Within the study of a defect (r²SCAN, against HSE06's band edges), P on S's site in K2Pt3S4 in Fmmm is found to have an energy of formation of the defect with the Fermi energy at the gap centre, in the growth limit that favours it of 0.94 eV.

trigonal Al1 C1 N1 Si1 in P3m1 was studied in r2SCAN, where its crystallographic density Dx equals 3.24 g/cc, its signed distance to the hull of all other phases (positive above) equals 31 meV/atom and its crystal binding energy relative to isolated atoms equals 6.10 eV per atom.

Within r2SCAN, LiZr2Pd2 in I4/mmm is found to have a formation energy from the elements of -0.55 eV per atom.

La15CuO24 in C2 was studied in HSEsol, where its calculated minimum direct band gap equals 2.77 eV, its calculated energy gap including spin-orbit interaction equals 2.73 eV, its crystallographic density Dx equals 5.92 g/cc and its signed distance to the hull of all other phases (positive above) equals 64 meV/atom.

trigonal O14 Te12 Th13 in P-3m1 was studied in r²SCAN+rVV10, where its formation energy from the elements equals -2.80 eV per atom.

A (01-12)-oriented surface of hematite (diiron trioxide) (slab: large) was studied in the study of adsorption in HSE06+D4 (starting from r²SCAN's structures), where its ΔE_ads of H (HSE06-D4) equals -0.75 eV.

Within r²SCAN+rVV10, tetragonal Au2 Cu1 Nb1 Se4 in P-42m is found to have a net spin moment of 0.00 Bohr magnetons per atom.

Within HSE06, trigonal Ba3 Mg4 Na8 O32 P8 Sr1 in P-3 is found to have a calculated band-gap energy of 7.09 eV.

hexagonal C1 N3 Ta4 in P6_3/mmc was studied in r2SCAN, where its shear elastic modulus equals 230 GPa and its Young's modulus E equals 566 GPa.

orthorhombic bismuth oxysulphide in Pnnm was studied in HSE06, where its calculated minimum direct band gap equals 1.94 eV.

Within r2SCAN, the (100) surface of Ni8Ru in I4/mmm is found to have a surface energy of 2.46 J/m2.

orthorhombic lithium gallium diselenide was studied in r²SCAN+rVV10, where its minimum energy separation to the next conduction band for states near the CBM equals 0.43 eV, its minimum directional electron effective mass equals 0.27 m_e, its effective electron mass mn* in the direction of largest mass equals 0.37 m_e, its magnitude of the exchange splitting of the conduction band edge equals 0.00 eV, its interband spacing to the next-higher band at the electron band edge equals 0.55 eV and its smallest separation ΔE_min to the next band for near-edge hole states equals 0.03 eV.

Within HSE06, monoclinic Po1 Te5 Y4 in Cm is found to have a calculated band-gap energy of 1.04 eV.

tetragonal Ga2 Mg4 N1 in I4_1/amd was studied in r2SCAN, where its net spin moment equals 0.00 Bohr magnetons per atom.

Ca3AuN in Pm-3m was studied in r²SCAN+rVV10, where its crystallographic density Dx equals 5.02 g/cc, its signed distance to the hull of all other phases (positive above) equals 31 meV/atom, its crystal binding energy relative to isolated atoms equals 3.90 eV per atom and its DOS at the Fermi level equals 0.48 per eV per atom.

Within r2SCAN, the (201) surface of Ca2Hf3O8 in P-1 is found to have a surface energy of 0.99 J/m2.

Within r2SCAN, monoclinic Bi1 Ir4 O14 Pb3 in C2/m is found to have a shear elastic modulus of 85 GPa and a Young's modulus E of 218 GPa.

Within r²SCAN+rVV10, a (100)-oriented surface of orthorhombic Rh3 Sb1 Te2 in Cmcm is found to have a surface energy of 0.74 J/m2.

triclinic Co1 O3 V1 in P-1 was studied in r²SCAN+U, where its site magnetic moment (max.) equals 2.53 Bohr magnetons, its saturation magnetization equals 0.00 T and its energy by which FM order is favored over the best competing order equals -24 meV per magnetic atom.

Within r2SCAN, Ba2WMoO8 in I-4 is found to have a bulk elastic modulus of 63 GPa.

orthorhombic gallium(II) oxide in Pnnm was studied in HSE06, where its calculated minimum direct band gap equals 3.03 eV.

Within TASK, trigonal Al2 Mg1 O5 Zn1 in P3m1 is found to have a calculated band-gap energy of 5.09 eV.

Within HSE06, rhombohedral Ga2 Hg1 Se2 in R-3m is found to have a calculated band-gap energy of 1.70 eV.

Within HSE06, monoclinic In4 O21 P6 in C2 (carriers: electrons) is found to have a minimum vertical separation between the two lowest conduction bands near the CBM (HSE06, up to 5 eV) of 1.39 eV.